Simulation summary

## reaction SiCl4* → SiCl3* + Cl* on Si-terminated PtSi(011) (axes b < a < c) precovered with 15.8 Si per nm², 1.58 nm² of surface per periodic cell
rev-vdW-DF2 results
remark: the search may have missed a lower arrangement of the layer
r(Cl···Si) of the scissile bond in the transition structure: 2.17 Å
magnitude of the imaginary frequency at the transition state in the rigid-slab approximation: 42 cm^-1
total net Bader charge of the adsorbed species in the TS geometry: -0.46 e
zero-point energy correction to the forward activation energy: -0.03 eV

## reaction cyclo[CH(SiCl2)CHCHCHCH]* → cyclo[CH(SiCl)CHCHCHCH]* + Cl* on Si-terminated hexagonal MoSi2(10-11)
rev-vdW-DF2 results
r(Cl···Si) of the scissile bond in the transition structure: 2.55 Å
magnitude of the imaginary frequency at the transition state in the rigid-slab approximation: 86 cm^-1
total net Bader charge of the adsorbed species in the TS geometry: -1.58 e
zero-point energy correction to the forward activation energy: -0.02 eV

## SiClI* ⟶ SiI* + Cl* dissociation on the mixed Ru/Si-terminated (110) facet of RuSi (CsCl type)
rev-vdW-DF2 results
r(Cl···Si) of the scissile bond in the transition structure: 2.53 Å
magnitude of the imaginary frequency at the transition state in the rigid-slab approximation: 60 cm^-1
total net Bader charge of the adsorbed species in the TS geometry: -0.04 e
zero-point energy correction to the forward activation energy: -0.02 eV